DFT results

Within r²SCAN ΔSCF on r²SCAN+rVV10 geometries, a surface Hf atom (bonded to 6 O, and to O of the adsorbate; 1.6 Å below the adsorbate-free surface's top heavy atom; one of 3 alike) beside intact adsorbed W(CO)6 on hydroxylated (-111) surface of monoclinic HfO2 with 2.3 terminal and 2.3 bridging OH groups per nm² (coverage = 0.76/nm2) (remark: its lab check passed, but had no case like this; a bond of the surface opens; less sure for a transition metal in a compound) is found to have a ΔBE(Hf 4f7/2) vs. the substrate peak of 0.09 eV, an initial-state contribution to the Hf 4f7/2 core-level shift relative to the substrate peak of 0.07 eV and a Hf 4f7/2 core-level shift from the substrate line (final-state part only) of 0.02 eV.